{"formula": "(110) UCu4Al8 surface", "sg": "I4/mmm", "case": "terminated by a half-occupied layer of Cu, with 2 Al beneath", "xc": "r2SCAN", "isotropic surface stress f (tensile positive) [N/m]": 1.1}
{"formula": "(10-11) Sc3C surface", "sg": "R-3m", "case": "terminated by a half-occupied layer of Sc, with Sc and C beneath", "xc": "r2SCAN", "isotropic surface stress f (tensile positive) [N/m]": 1.0}
{"formula": "(01-1) Mo3S4 surface", "sg": "P-1", "case": "S-terminated, with S and 2 S beneath", "xc": "r2SCAN", "isotropic surface stress f (tensile positive) [N/m]": 1.5}
{"formula": "(001) Ti2NiP5 surface", "sg": "Pnma", "case": "P-terminated, with P and Ti beneath", "xc": "r2SCAN", "isotropic surface stress f (tensile positive) [N/m]": 3.9}
{"formula": "(110) Y7In3N2 surface", "sg": "Cmmm", "case": "terminated by a half-occupied layer of Y, with YN, Y and In beneath", "xc": "r2SCAN", "isotropic surface stress f (tensile positive) [N/m]": 1.7}
{"formula": "(110) CuAu3 surface", "sg": "Pm-3m", "case": "terminated by a half-occupied layer of Au, with CuAu beneath", "xc": "r2SCAN", "isotropic surface stress f (tensile positive) [N/m]": 1.7}
{"formula": "ReFeP", "sg": "Pnma", "case": "(210) surface, ending in P over Re", "xc": "r2SCAN", "isotropic surface stress f (tensile positive) [N/m]": 2.9}
{"formula": "(001) BaNiCuAs2 surface", "sg": "I-4m2", "case": "terminated by a half-occupied layer of Ba, with As beneath", "xc": "r2SCAN", "isotropic surface stress f (tensile positive) [N/m]": 0.5}
{"formula": "(110) L21 TmAu2In surface", "case": "TmAu2In-terminated, with TmAu2In beneath", "xc": "r2SCAN", "isotropic surface stress f (tensile positive) [N/m]": 2.1}
{"formula": "rubidium silicofluoride (Rb2SiF6)", "sg": "Fm-3m", "case": "(111) facet, Rb-terminated, with 3 F beneath", "xc": "r2SCAN", "isotropic surface stress f (tensile positive) [N/m]": 0.3}
{"formula": "dipotassium sodium citrate (C6H5K2NaO7)", "sg": "P-1", "case": "(001) facet, H-terminated, with O beneath", "xc": "r2SCAN+rVV10", "isotropic surface stress f (tensile positive) [N/m]": 0.2}
{"formula": "Co2Al2Si", "sg": "P-3m1", "case": "(0001) surface, ending in Al over Co", "xc": "r2SCAN", "isotropic surface stress f (tensile positive) [N/m]": 3.0}
{"formula": "(011) Ba3Ag4Bi4 surface", "sg": "Immm", "case": "Ba-terminated, with Ag and Bi beneath", "xc": "r2SCAN+rVV10", "isotropic surface stress f (tensile positive) [N/m]": 0.8}
{"formula": "(101) DyPS4 surface", "sg": "I4_1/acd", "case": "terminated by 3 S, with Dy2S2 beneath", "xc": "r2SCAN", "remark": "4f levels left out", "isotropic surface stress f (tensile positive) [N/m]": 0.2}
{"formula": "(10-1) CuAuSeS3 surface", "sg": "P2_1/m", "case": "Se-terminated, with 2 S beneath", "xc": "r2SCAN", "isotropic surface stress f (tensile positive) [N/m]": -0.1}
{"formula": "zirconium trisulphide (ZrS3)", "sg": "Cmcm", "case": "(130) facet, S-terminated, with S (out of ZrS), Zr (out of ZrS), S and S beneath", "xc": "r2SCAN+rVV10", "isotropic surface stress f (tensile positive) [N/m]": 0.3}